Computed values

Formula  Functional  Remark  Adsorption free energy in the harmonic approximation at 200 °C and 10 Pa [eV]  Adsorption free energy in the harmonic approximation at 300 °C and 10 Pa [eV]  Adsorption free energy in the harmonic approximation at 400 °C and 10 Pa [eV]
MoOF2/Mo(321) adsorption system  rev-vdW-DF2  this method missed its lab check on binding energies; some starts fell apart, so it may be short-lived  -4.01  -3.71  -3.41